Computed values

According to mBEEF, O at the N position (site 1 of 8) in trigonal ScInAl$_2$N$_4$ [#156] (1 out of 32) (remark: doubtful: it includes the strain energy of another functional's geometry) has a substitutional energy of -2.13 eV.